Formula	System	Method	Remark	Change in total energy per cell when the adsorbate-free film takes up H2O (negative if stabilizing) [eV]
unsupported (101) nanosheet comprising 4 cationic layers of orthorhombic Pca21-ZrO2	polar axis along c, 3 H2O adsorbed on each surface and 1 H⁺ transferred from the positive to the negative surface per 37 Å² cell	PBEsol on r2SCAN+rVV10 geometries	not checked against measurements; the bare film is only metastable	-8.371